r2SCAN meta-GGA predicts that AgPt₈Sr₃ (R3m) has a reflectance (450 nm) of 51 %, a reflectance (550 nm) of 58 %, a reflectance (633 nm) of 63 % and a reflectance (650 nm) of 64 %. r2SCAN meta-GGA gives Ag2Zn2F7 (P-1) an energy of formation of -1.91 eV/atom.